Computed values

At the PBEsol level, Pt$_{2}$PdAl (space group Fmmm) shows a density of states within about 0.4 eV of the Fermi energy of 0.552 states/eV per atom. According to optB86b-vdW, neutral tin on the copper site (SnCu) in AuCuIn$_{2}$Sn$_{4}$ (space group P3m1) (32-atom supercell) has a density of states within about 0.4 eV of the Fermi energy of 0.422 states/eV per atom. At the HISS level, an indium atom occupying an aluminum lattice site (InAl) (site 2 of 2) in D022 NbAl$_{3}$ (space group I4/mmm) (dopant: In, 3.7%) shows a density of states within about 0.4 eV of the Fermi energy of 0.122 states/eV per atom. According to MS-PBEl, Ir$_{2}$RhGa$_{6}$ (space group P$\bar{3}$m1) has a density of states within about 0.4 eV of the Fermi energy of 0.414 states/eV per atom. At the r2SCAN+SOC level, neutral vanadium on the molybdenum site in V$_{3}$Mo$_{2}$ (space group R$\bar{3}$m) (35-atom supercell) shows a density of states within about 0.4 eV of the Fermi energy of 0.984 states/eV per atom. At the HSE06 level, a neutral vacancy on the hafnium sublattice (VHf) (site 3 of 3) in Hf$_{3}$Zr$_{3}$CN$_{3}$ (space group P1) (30-atom supercell) shows a density of states within about 0.4 eV of the Fermi energy of 0.327 states/eV per atom. At the HSE06 level, a gold atom occupying a palladium lattice site (AuPd) (10-fold site) in Ti$_{3}$Co$_{2}$Pd$_{2}$As$_{4}$ (space group Pm) (1 in every 6 substituted) shows a density of states within about 0.4 eV of the Fermi energy of 0.306 states/eV per atom. According to HISS, Zr4CuP (space group P4/mcc) has a density of states within about 0.4 eV of the Fermi energy of 0.655 states/eV per atom. According to HSE06, a niobium atom occupying a molybdenum lattice site (NbMo) in Mo$_{2}$C (space group P$\bar{3}$1m) (1 in every 18 substituted) has a density of states within about 0.4 eV of the Fermi energy of 0.477 states/eV per atom. According to PBEsol, Ba$_{2}$Zn$_{3}$In$_{4}$Sn (space group P$\bar{4}$m2) has a density of states within about 0.4 eV of the Fermi energy of 0.387 states/eV per atom. At the r2SCAN level, Ti$_{3}$Nb$_{2}$Ru$_{6}$Al (space group Pmm2) (remark: doubtful: the average over energy may be far from the value at the Fermi level itself, and can even change the other way) shows a density of states within about 0.4 eV of the Fermi energy of 0.452 states/eV per atom. According to r2SCAN, a tin atom occupying a bismuth lattice site (SnBi) in LaPd$_{6}$Bi (space group P4/mmm) (1 in every 4 substituted) has a density of states within about 0.4 eV of the Fermi energy of 0.333 states/eV per atom. According to HSE06, a phosphorus atom occupying an arsenic lattice site (PAs) in MoAs (space group P3m1) (1 in every 18 substituted) has a density of states within about 0.4 eV of the Fermi energy of 0.360 states/eV per atom. According to r2SCAN, Cd substituting for Au (next to 2 In, 2 Sb and 2 Sn) in Au4InSnSb2 (space group I4/mmm) (1 in 16) has a density of states within about 0.4 eV of the Fermi energy of 0.444 states/eV per atom. At the HISS level, ZrMoGe (space group Pnma) shows a density of states within about 0.4 eV of the Fermi energy of 0.317 states/eV per atom. At the HSE06 level, the neutral silicon self-interstitial (Si$_{\mathrm{i}}$) in La$_{2}$CuSi (space group R3m) (32-atom supercell) shows a density of states within about 0.4 eV of the Fermi energy of 0.556 states/eV per atom.